Computed values

Formula; Space group; Case; Theory; Remark; Result
TiMo2Al; F-43m; gallium replacing aluminum, 1 in 16; DFT-LDA; doubtful: it includes the strain energy of another functional's geometry; substitution energy E_sub 0.0 eV
(001)-oriented ScBiO3 surface; P21/c; 15.0 Å film; MACE-MPA-0 (machine-learned potential); -; surface energy σ 0.4 J/m^2
V2Ru2Ga; Cmcm; (010) surface, 10.6 Å film; GGA-PBEsol; -; electronic density of states near the Fermi level (within about 0.2 eV) 1.032 states/eV per atom
La3RhSe2; -; (001) surface slab, about 9 Å thick (on the ordered crystal's own axes), with Te for the outermost Se; HSE; -; computed band gap Eg 0.0 eV